Computed values

HISS run on amorphous Ga2O3 with one O atom replaced by N, at an O site with original Ga–O bond lengths of 1.86, 1.94, 2.05 and 2.08 Å (remark: a learned potential made the glass; not checked against measurements, and a related check on crystals missed; one site in one model) finished: (+/−) charge transition level below the CBM = 1.82 eV, (+/−) charge transition level above the VBM = 2.86 eV
DD-PBE0 run on interstitial hydrogen in low-density amorphous InGaZnO4 (5.53 g/cm³), sample average (remark: a learned potential made the glass; not checked against measurements) finished: position of the (+1/-1) defect level below the bottom of the conduction band (energetically most favourable site for each charge, hydride centres only at -1) = -0.28 eV
DD-PBE0 run on H_i in a-In-Ga-Zn-O (In:Ga:Zn = 2:1:1), sample #7, 171 atoms (remark: a learned potential made the glass; not checked against measurements) finished: position of the (+1/-1) defect level below the bottom of the conduction band (energetically most favourable site for each charge, hydride centres only at -1) = -0.53 eV, thermodynamic (+1/-1) level measured downwards from the conduction band minimum, with the site optimized separately for each charge state = -0.16 eV
HSE06 (relaxed in HSE06) run on self-localized holes in the peroxide configuration (q = +2) in an amorphous In-Zn-O network with 1 In to every 5 Zn, in a few-Å radius around a VBM O site, initial first shell: 4 Zn at 1.94, 1.99, 2.03, 2.06 Å (remark: a learned potential made the glass; not checked against measurements, and a related check on crystals missed; one site in one model; includes a lasting rearrangement of the glass) finished: (2+/0) charge transition level below the CBM = 1.62 eV, (2+/+) charge transition level below the CBM = 1.25 eV, (2+/0) charge transition level above the VBM = 0.59 eV, (2+/+) charge transition level above the VBM = 0.96 eV
HSE06 run on O_i in amorphous In2O3, where at net charge 0 the defect is a peroxide dumbbell, its two O ends bound to In at 2.21/2.45/2.57 Å and 2.18/2.23 Å respectively (remark: a learned potential made the glass; not checked against measurements, and a related check on crystals missed; a single hole may be bound too weakly; one site in one model; a lower form of another sort isn't counted) finished: (0/−) charge transition level below the CBM = -0.21 eV, (−/2−) charge transition level below the CBM = 1.04 eV, (0/−) charge transition level above the VBM = 2.22 eV, (−/2−) charge transition level above the VBM = 0.97 eV
HSE06 run on N on O's site in amorphous In-Ga-Zn oxide (In:Ga:Zn = 5:1:3), at an O site originally bonded to Ga at 1.92 Å, Zn at 2.14 Å, In at 2.26 Å, In at 2.28 Å (remark: a learned potential made the glass; not checked against measurements, and a related check on crystals missed; a single hole may be bound too weakly; one site in one model) finished: (+/0) charge transition level below the CBM = 0.08 eV, (0/−) charge transition level below the CBM = 1.15 eV, (+/0) charge transition level above the VBM = 2.02 eV, (0/−) charge transition level above the VBM = 0.95 eV
HISS run on O_i in a-In-Ga-Zn-O (In:Ga:Zn = 2:1:3), at a site where it rests at charge 0 as a peroxide ion, with O bonded to Zn at 2.14 Å, In at 2.27 Å, In at 2.34 Å, and O bonded to Zn at 2.06 Å, Zn at 2.07 Å, Ga at 2.23 Å (remark: a learned potential made the glass; not checked against measurements, and a related check on crystals missed; one site in one model; includes a lasting rearrangement of the glass) finished: (0/2−) charge transition level below the CBM = 0.62 eV, (0/2−) charge transition level above the VBM = 2.52 eV
HSE06 run on O_i defect in amorphous Ga-Zn oxide, cation ratio Ga:Zn = 2:1, peroxide-type site, coordination in charge state 0: O_a (Ga 1.89 Å, Zn 2.22 Å), O_b (Ga 1.86 Å, Zn 2.05 Å) (remark: a learned potential made the glass; not checked against measurements, and a related check on crystals missed; the RPA puts such levels lower in energy; one site in one model) finished: (0/2−) charge transition level below the CBM = 1.67 eV
HSE06 (relaxed in HSE06) run on substitutional N on the O site in amorphous In-Zn-O (In:Zn = 1:1), O site with d(O–Zn) = 1.95 Å and d(O–In) = 2.05, 2.11 Å in the defect-free cell (remark: a learned potential made the glass; not checked against measurements, and a related check on crystals missed; the RPA puts such levels lower in energy; one site in one model) finished: (+/−) charge transition level below the CBM = 0.28 eV
DD-PBE0 run on self-localized holes in the peroxide configuration (q = +2) in an amorphous Ga-Zn-O network with 1 Ga to every 2 Zn, on atoms within a few Å of an O site at the VBM, initially bonded to Ga (1.82 Å), Zn (1.90 Å) and Zn (1.92 Å) (remark: a learned potential made the glass; not checked against measurements, and a related check on crystals missed; one site in one model) finished: (2+/0) charge transition level below the CBM = 2.44 eV, (2+/0) charge transition level above the VBM = 1.54 eV
HISS run on substitutional nitrogen impurity (N_O) in amorphous In-Ga-Zn-O of composition In:Ga:Zn = 3:1:1, O site, original bond lengths 2.00 Å (Ga) and 2.19, 2.32, 2.34 Å (In) (remark: a learned potential made the glass; not checked against measurements, and a related check on crystals missed; one site in one model) finished: (+/−) charge transition level below the CBM = 1.13 eV, (+/−) charge transition level above the VBM = 2.17 eV
HISS run on Cl on O's site in amorphous In-Ga-Zn oxide (In:Ga:Zn = 1:4:1), at an O site originally bonded to Ga at 1.83 Å, Ga at 1.92 Å, Ga at 2.15 Å (remark: a learned potential made the glass; not checked against measurements; one site in one model; includes a lasting rearrangement of the glass) finished: (+/−) charge transition level below the CBM = -0.40 eV
HSE06 run on substitutional nitrogen impurity (N_O) in amorphous In-Ga-Zn-O of composition In:Ga:Zn = 5:1:6, O position, pre-defect bond distances (Å): 2.03 (In), 2.05 (Zn), 2.09 (In), 2.44 (Zn) (remark: a learned potential made the glass; not checked against measurements, and a related check on crystals missed; a single hole may be bound too weakly; one site in one model) finished: (+/0) charge transition level below the CBM = 0.11 eV, (0/−) charge transition level below the CBM = 0.50 eV, (+/0) charge transition level above the VBM = 2.09 eV, (0/−) charge transition level above the VBM = 1.71 eV
HSE06 (relaxed in HSE06) run on substitutional F on the O site in amorphous In-Ga-O (In:Ga = 3:1), at the oxygen site whose three bonds to indium measured 2.14, 2.19 and 2.28 Å before defect formation (remark: a learned potential made the glass; not checked against measurements; one site in one model) finished: (+/−) charge transition level below the CBM = -1.64 eV
r2SCAN run on N on O's site in amorphous In-Ga-Zn oxide (In:Ga:Zn = 1:1:4), mean over sites (remark: a learned potential made the glass; not checked against measurements, and a related check on crystals missed; the RPA puts such levels lower in energy) finished: (+/−) charge transition level below the CBM = 0.61 eV
HSE06 run on substitutional fluorine impurity (F_O) in amorphous In-Ga-Zn-O of composition In:Ga:Zn = 4:1:1, O site, original bond lengths 2.07 Å (Ga) and 2.18, 2.19, 2.20 Å (In) (remark: a learned potential made the glass; not checked against measurements; one site in one model) finished: (+/−) charge transition level below the CBM = -1.77 eV
r2SCAN run on H_i defect in amorphous Ga-Zn oxide, cation ratio Ga:Zn = 1:1, sample #6, 162 atoms (remark: a learned potential made the glass; not checked against measurements; the RPA puts such levels lower in energy) finished: position of the (+1/-1) defect level below the bottom of the conduction band (energetically most favourable site for each charge, hydride centres only at -1) = -0.62 eV, thermodynamic (+1/-1) level measured downwards from the conduction band minimum, with the site optimized separately for each charge state = -0.53 eV
HSE06 run on O-vacancy defect in a-In-Ga-Zn-O of metal composition In:Ga:Zn = 4:2:3 (atomic), sample #3, 168 atoms (remark: a learned potential made the glass; not checked against measurements; the RPA puts such levels lower in energy; corrected for the glass's own relaxation) finished: thermodynamic (+2/0) level measured downwards from the conduction band minimum, with the site optimized separately for each charge state = -0.35 eV
HSE06 run on substitutional nitrogen impurity (N_O) in amorphous In-Ga-Zn-O of composition In:Ga:Zn = 2:2:1, at the oxygen site whose three bonds to indium measured 2.04, 2.06 and 2.07 Å before defect formation (remark: a learned potential made the glass; not checked against measurements, and a related check on crystals missed; the RPA puts such levels lower in energy; one site in one model) finished: (+/−) charge transition level below the CBM = 1.08 eV
DD-PBE0 run on O_i defect in amorphous In-Ga oxide, cation ratio In:Ga = 1:1, at a site where it rests at charge 0 as a peroxide ion, with O bonded to Ga at 1.97 Å, In at 2.23 Å, In at 2.53 Å, and O bonded to Ga at 1.85 Å, In at 2.34 Å (remark: a learned potential made the glass; not checked against measurements, and a related check on crystals missed; a single hole may be bound too weakly; one site in one model) finished: (0/−) charge transition level below the CBM = 0.76 eV, (−/2−) charge transition level below the CBM = 2.16 eV, (0/−) charge transition level above the VBM = 2.76 eV, (−/2−) charge transition level above the VBM = 1.36 eV
r2SCAN run on substitutional Cl on the O site in amorphous In-Ga-O (In:Ga = 1:5), at the oxygen site whose three bonds to gallium measured 1.84, 1.84 and 1.92 Å before defect formation (remark: a learned potential made the glass; not checked against measurements; one site in one model; includes a lasting rearrangement of the glass) finished: (+/−) charge transition level below the CBM = -0.13 eV
r2SCAN run on Cl on O's site in amorphous In-Ga oxide (In:Ga = 1:2), at an O site originally bonded to Ga at 1.84 Å, Ga at 1.88 Å, In at 2.17 Å (remark: a learned potential made the glass; not checked against measurements; one site in one model; in a larger cell the conduction band may take its electrons; includes a lasting rearrangement of the glass) finished: (+/−) charge transition level below the CBM = -0.92 eV
HSE06 (relaxed in HSE06) run on substitutional fluorine impurity (F_O) in amorphous In-Ga-Zn-O of composition In:Ga:Zn = 1:2:1, O site with Ga–O = 1.84 Å, Zn–O = 1.92 Å and In–O = 2.10 Å before defect formation (remark: a learned potential made the glass; not checked against measurements; one site in one model) finished: (+/−) charge transition level below the CBM = -0.41 eV
DD-PBE0 run on O_i in a-In-Ga-Zn-O (In:Ga:Zn = 1:3:2), peroxide-type site, coordination in charge state 0: O_a (Ga 1.89 Å, In 2.13 Å), O_b (Ga 1.93 Å, In 2.55 Å) (remark: a learned potential made the glass; not checked against measurements, and a related check on crystals missed; one site in one model) finished: (0/2−) charge transition level below the CBM = 1.70 eV, (0/2−) charge transition level above the VBM = 2.16 eV